At the LDA level, a neutral vacancy on the Co sublattice (VCo) in tetragonal Co2ZrSi2 in I4/mmm (25 atoms/cell) shows a density of electronic states g(E) within roughly 0.4 eV on either side of the Fermi level of 0.584 states/eV per atom.

At the MS2 level, substitutional P (PSn) (site 1 of 2) in hexagonal tin in P63/mmc (x_P = 12.5%) (remark: doubtful) shows a density of electronic states g(E) within roughly 0.4 eV on either side of the Fermi level of 0.199 states/eV per atom.

At the LDA (VWN) level, a Sn atom occupying a Si lattice site (SnSi) in B2 ruthenium monosilicide (1-in-16 replacement) shows a density of electronic states g(E) within roughly 0.4 eV on either side of the Fermi level of 0.178 states/eV per atom.

According to PW91, a Sb atom occupying an As lattice site (SbAs) (site 3 of 5) in monoclinic Zr4As5P3 in Pm (x_Sb = 20%) has a density of electronic states g(E) within roughly 0.4 eV on either side of the Fermi level of 0.192 states/eV per atom.

According to PBEsol, a neutral Si-on-C antisite in Si7C in P-43m (32-atom cell) has a density of electronic states g(E) within roughly 0.4 eV on either side of the Fermi level of 0.066 states/eV per atom.

At the r2SCAN level, a Ge atom occupying a Sb lattice site (GeSb) (next to 1 B and 3 Ga) in rhombohedral GaBSb2 in R3m (x_Ge = 12.5%) (remark: doubtful) shows a density of electronic states g(E) within roughly 0.4 eV on either side of the Fermi level of 0.117 states/eV per atom.

At the PBE level, neutral antisite Sn on the Li sublattice (SnLi) in cubic LiPd2Sn in Fm-3m (32 atoms/cell) (remark: doubtful) shows a density of electronic states g(E) within roughly 0.4 eV on either side of the Fermi level of 0.399 states/eV per atom.

According to r2SCAN, monoclinic BaSrGa8 in C2/m has a density of electronic states g(E) within roughly 0.4 eV on either side of the Fermi level of 0.248 states/eV per atom.

At the r2SCAN level, a neutral vacancy on the Cu sublattice (VCu) in hexagonal Cu3Sn in P63/mmc (24 atoms/cell) shows a density of electronic states g(E) within roughly 0.4 eV on either side of the Fermi level of 0.274 states/eV per atom.

At the AM05 level, an Al atom occupying a Ni lattice site (AlNi) in tetragonal YNi2Si2 in I4/mmm (1-in-10 replacement) shows a density of electronic states g(E) within roughly 0.4 eV on either side of the Fermi level of 0.530 states/eV per atom.

According to PBEsol, neutral antisite Pt on the Ru sublattice (PtRu) in cubic Ru3Pt in Pm-3m (32 atoms/cell) has a density of electronic states g(E) within roughly 0.4 eV on either side of the Fermi level of 1.030 states/eV per atom.

At the PBE level, neutral antisite Au on the Sb sublattice (AuSb) in cubic gold diantimonide in Pa-3 (24 atoms/cell) shows a density of electronic states g(E) within roughly 0.4 eV on either side of the Fermi level of 0.451 states/eV per atom.

At the r2SCAN level, orthorhombic TaNb4N5 in Amm2 shows a density of electronic states g(E) within roughly 0.4 eV on either side of the Fermi level of 0.114 states/eV per atom.

According to revPBE+D3(BJ), a neutral vacancy on the Sr sublattice (VSr) in hexagonal SrCu5 in P6/mmm (biaxially strained by +3% in the (0001) plane, cell of 36 atoms) has a density of electronic states g(E) within roughly 0.4 eV on either side of the Fermi level of 0.375 states/eV per atom.

According to TPSS, orthorhombic Ta5NbC3N3 in Imm2 has a density of electronic states g(E) within roughly 0.4 eV on either side of the Fermi level of 0.322 states/eV per atom.

According to PBEsol, a Ca atom occupying a Ba lattice site (CaBa) in trigonal BaSrPt2As2 in P-3m1 (1-in-4 replacement) (remark: doubtful) has a density of electronic states g(E) within roughly 0.4 eV on either side of the Fermi level of 0.500 states/eV per atom.

According to PBEsol+D3, monoclinic SnPb5C2Ge4 in C2 has a density of electronic states g(E) within roughly 0.4 eV on either side of the Fermi level of 0.260 states/eV per atom.

According to r²SCAN+SOC, hexagonal titanium monoxide in P-62m (remark: doubtful) has a density of electronic states g(E) within roughly 0.4 eV on either side of the Fermi level of 0.147 states/eV per atom.

According to PBE, monoclinic HfZrN2 in P2/m has a density of electronic states g(E) within roughly 0.4 eV on either side of the Fermi level of 0.301 states/eV per atom.

According to RPBE, Zr3TiN2 in Amm2 has a density of electronic states g(E) within roughly 0.4 eV on either side of the Fermi level of 0.534 states/eV per atom.

At the rev-vdW-DF2 level, a neutral S-on-W antisite in NbWS4 in Pmma (24-atom cell) (remark: doubtful: the average over energy may be far from the value at the Fermi level itself, and can even change the other way) shows a density of electronic states g(E) within roughly 0.4 eV on either side of the Fermi level of 0.373 states/eV per atom.

At the PBEsol level, cubic Th3ScAs4 in Pm-3m shows a density of electronic states g(E) within roughly 0.4 eV on either side of the Fermi level of 0.577 states/eV per atom, a Voigt–Reuss–Hill shear modulus of 50.04 GPa, a VRH Young's modulus of 129.2 GPa, a max. Γ phonon freq. (computed cell) of 208.7 cm-1, a polycrystalline Poisson's ratio ν (Hill average) of 0.291 and a longitudinal wave speed cL in a polycrystal of 4.454 km/s.

According to PBEsol, Bi substituting for Ge (site 3 of 3) in SnSi4C2Ge3 in Cm (1 in 9) has a density of electronic states g(E) within roughly 0.4 eV on either side of the Fermi level of 0.109 states/eV per atom.

At the PBE level, a W atom occupying a Mo lattice site (WMo) in α-molybdenum digermanide (x_W = 12.5%) shows a density of electronic states g(E) within roughly 0.4 eV on either side of the Fermi level of 0.154 states/eV per atom.

According to r2SCAN, Al substituting for Si (next to 4 Si) in Si3C in P-4m2 (4.17% Al) has a density of electronic states g(E) within roughly 0.4 eV on either side of the Fermi level of 0.163 states/eV per atom.

At the r2SCAN level, trigonal Bi7AsSe4 in P3m1 (remark: doubtful) shows a density of electronic states g(E) within roughly 0.4 eV on either side of the Fermi level of 0.426 states/eV per atom.

At the revTPSS level, Se substituting for S (3-fold site) in Mo6SnS8 in R-3 (6.25% Se) (remark: doubtful) shows a density of electronic states g(E) within roughly 0.4 eV on either side of the Fermi level of 0.464 states/eV per atom.

According to rSCAN, a Nb atom occupying a Mo lattice site (NbMo) in hexagonal WMo2C3 in P-6m2 (x_Nb = 25%) has a density of electronic states g(E) within roughly 0.4 eV on either side of the Fermi level of 0.283 states/eV per atom.

At the r2SCAN level, a Ti atom occupying a Ta lattice site (TiTa) (next to 6 C) in trigonal TaMoCN in P3m1 (1-in-8 replacement) (remark: doubtful: the cell isn't fully relaxed) shows a density of electronic states g(E) within roughly 0.4 eV on either side of the Fermi level of 0.335 states/eV per atom.

At the PBE level, MoAl5 in P6322 shows a density of electronic states g(E) within roughly 0.4 eV on either side of the Fermi level of 0.191 states/eV per atom.

At the vdW-DF2 level, rock-salt ZrN in Fm-3m shows a density of electronic states g(E) within roughly 0.4 eV on either side of the Fermi level of 0.336 states/eV per atom.

According to PBEsol, a F atom occupying a B lattice site (FB) (site 2 of 2) in orthorhombic ThCr2B6 in Immm (x_F = 8.33%) has a density of electronic states g(E) within roughly 0.4 eV on either side of the Fermi level of 0.451 states/eV per atom.